compound	system	functional	remark	thermochemical threshold E_th(0 K) [eV]
dissociative ionization of gas-phase IrFCl2 by electron impact to give IrFCl⁺ + Cl + 2e⁻	-	CCSD(T)//ωB97X-D3(BJ)	not checked against measurements	12.63
dissociative attachment process e + SiCl2(OH)2 → Cl⁻ + SiCl(OH)2 in the gas phase	-	CCSD(T)//ωB97X-D3(BJ)	not checked against measurements	1.41
the gas-phase dissociative ionization e⁻ + ZrCpBr2 → ZrBr2 + Cp⁺ + 2 e⁻	-	B2GP-PLYP-D3(BJ)//ωB97X-D3(BJ)	not checked against measurements	13.14
the gas-phase ion-pair formation e⁻ + Re(OH) → Re⁺ + OH⁻ + e⁻	-	CCSD(T)//ωB97X-D3(BJ)	not checked against measurements; includes a large, rough spin-orbit shift	9.35
gas-phase ion-pair formation e⁻ + Ir(EtCp)(cod) → Ir(EtCp)⁻ + cod⁺ + e⁻	cod: 1,5-cyclooctadiene	r²SCAN-D4//ωB97X-D3(BJ)	not checked against measurements	12.35
gas-phase dissociative ionization e⁻ + ZrCp(NH2) → Zr(NH2) + Cp⁺ + 2 e⁻	-	CCSD(T)//ωB97X-D3(BJ)	not checked against measurements; a ground state's spin is unsure	12.89
gas-phase dissociative electron attachment e⁻ + Sn(NMe2) → Sn + NMe2⁻	-	r²SCAN-D4//ωB97X-D3(BJ)	not checked against measurements; an atom's spin-orbit lowering may be too small	2.04
dissociative ionization of gas-phase VCl2 by electron impact to give VCl⁺ + Cl + 2e⁻	-	B2GP-PLYP-D3(BJ)//ωB97X-D3(BJ)	not checked against measurements	12.16